GaAs(110), with one OH on each top Ga and one H on each top As, recoil ejection of AsH from the surface, kick along the outward normal to the group AsH as a whole, which has 3 As-Ga bonds to the surface and whose As lies 2.08 Å below the highest atom, 1.35 nm² cell at 0 K, one trajectory after a recoil of 8.669 eV
functional: r2SCAN molecular dynamics
E_k of AsH normal to the surface (t = 120.49 fs): 1.14 eV
E_k of AsH normal to the surface (t = 151.02 fs): 1.02 eV
E_k of AsH normal to the surface (t = 182.52 fs): 1.00 eV